α-cristobalite SiO₂(101) surface with 4.9 single silanol groups per nm², band of the bend of CH bonded to two C and Hf (mixed with the C-C stretch of CH bonded to two C and Hf; the 2nd highest in wavenumber of 7 such; 2 modes per cell) at the reacting site after the step O-H* + Hf(MeCp)2Me(OMe) → O-Hf(MeCp)Me(OMe)* + MeCpH, 1.6 nm² supercell by DFT (PBEsol) (remark: not checked against measurements; the product may have lower forms; rough, from few k-points) → IR intensity per cell summed over both in-plane directions 2.2 km/mol